Calculated properties

RuCo4Si10 [Immm] (+0.75% (001) biaxial strain) was studied in DFT-PBE, where its largest Co–ligand distance in the first coordination shell equals 2.344 Å and its perpendicular strain ε⊥ along the (001) normal equals -0.895 %. Ir3Co [Cmmm] (+1.5% (001) biaxial strain) was studied in DFT-PBEsol, where its largest Co–ligand distance in the first coordination shell equals 2.694 Å and its perpendicular strain ε⊥ along the (001) normal equals -0.766 %. CoNiSi2 [Pmn21] (-1% (100) biaxial strain) was studied in DFT-PBE, where its largest Co–ligand distance in the first coordination shell equals 2.741 Å and its perpendicular strain ε⊥ along the (100) normal equals 1.735 %. Within DFT-PBEsol, Co2PtNiSi4 [Pm] (-3% (001) biaxial strain) is found to have a largest Co–ligand distance in the first coordination shell of 2.854 Å and a perpendicular strain ε⊥ along the (001) normal of 2.847 %. Sc3CoB2C2 [Imm2] (-0.5% (010) biaxial strain) was studied in DFT-PBEsol, where its largest Co–ligand distance in the first coordination shell equals 2.086 Å and its perpendicular strain ε⊥ along the (010) normal equals 0.469 %. CoNi3B2 [Fmm2] (ε_[001] = -1.5%, uniaxial) was studied in DFT-PBE, where its largest Co–ligand distance in the first coordination shell equals 2.716 Å and its average strain perpendicular to the loading direction equals 0.454 %. Co3NiSi8 [Cmmm] (ε_[010] = +1%, uniaxial) was studied in DFT-PBEsol, where its largest Co–ligand distance in the first coordination shell equals 2.310 Å and its average strain perpendicular to the loading direction equals -0.374 %. Co2GeSi [P21] (-1% uniaxial strain along [100]) was studied in DFT-PBEsol, where its largest Co–ligand distance in the first coordination shell equals 2.790 Å and its average strain perpendicular to the loading direction equals 0.312 %. IrCo5 [Cmmm] (ε_[100] = -2%, uniaxial) was studied in DFT-PBEsol, where its largest Co–ligand distance in the first coordination shell equals 2.549 Å and its average strain perpendicular to the loading direction equals 0.780 %. FeCoPtNi [Pmmm] (-0.8% (010) biaxial strain) was studied in DFT-PBEsol, where its largest Co–ligand distance in the first coordination shell equals 2.580 Å and its perpendicular strain ε⊥ along the (010) normal equals 0.950 %. CoPdTe4 [P2/m] (-0.8% (001) biaxial strain) was studied in DFT (LDA), where its largest Co–ligand distance in the first coordination shell equals 2.517 Å and its perpendicular strain ε⊥ along the (001) normal equals 0.627 %. Within DFT-r2SCAN, CoNiCuAl3 [Cmcm] (at 3 GPa) is found to have a largest Co–ligand distance in the first coordination shell of 2.924 Å and a volume change of -1.796 %. FeCoB2 [Pmc21] (ε_[001] = +0.8%, uniaxial) was studied in DFT-PBE, where its largest Co–ligand distance in the first coordination shell equals 2.141 Å and its average strain perpendicular to the loading direction equals -0.251 %. Within DFT-PBE, Fe2CoNi [P2/m] (-0.8% (100) biaxial strain) is found to have a largest Co–ligand distance in the first coordination shell of 2.464 Å and a perpendicular strain ε⊥ along the (100) normal of 0.460 %. WCo7 [Pmm2] was studied in DFT-PBE, where its largest Co–ligand distance in the first coordination shell equals 2.651 Å. CoPt2NiSi4 [Pm] (-1% uniaxial strain along [001]) was studied in DFT-PBEsol, where its largest Co–ligand distance in the first coordination shell equals 2.407 Å and its average strain perpendicular to the loading direction equals 0.335 %. CoB [Pnma] (+2.4% uniaxial strain along [010]) was studied in DFT-PBE, where its largest Co–ligand distance in the first coordination shell equals 2.165 Å and its average strain perpendicular to the loading direction equals -0.773 %. Within DFT-PBEsol, Co4HfZrSi4 [C2/m] (-3% uniaxial strain along [100]) is found to have a largest Co–ligand distance in the first coordination shell of 2.223 Å and an average strain perpendicular to the loading direction of 0.952 %. CoPbH3 [Cmcm] (under an applied pressure of 1 GPa) was studied in rVV10, where its largest Co–ligand distance in the first coordination shell equals 1.648 Å and its volume change equals -2.738 %. Within DFT-PBEsol, Pt5CoSi2Ge [Pm] (-1% (001) biaxial strain) is found to have a largest Co–ligand distance in the first coordination shell of 2.343 Å and a perpendicular strain ε⊥ along the (001) normal of 1.253 %. Within DFT-PBEsol, Li2CoCl4 [Cmmm] (ε_[010] = +0.5%, uniaxial) is found to have a largest Co–ligand distance in the first coordination shell of 2.408 Å and an average strain perpendicular to the loading direction of -0.112 %. ZrTiCo2Si4 [Pm] (+2% biaxial strain in the (100) plane) was studied in DFT-PBEsol, where its largest Co–ligand distance in the first coordination shell equals 2.578 Å and its perpendicular strain ε⊥ along the (100) normal equals -1.547 %. FeCoB [Ima2] (-0.75% (001) biaxial strain) was studied in DFT (LDA), where its largest Co–ligand distance in the first coordination shell equals 2.620 Å and its perpendicular strain ε⊥ along the (001) normal equals 0.688 %. Within DFT-PBE, CoWP [Pnma] is found to have a largest Co–ligand distance in the first coordination shell of 2.339 Å.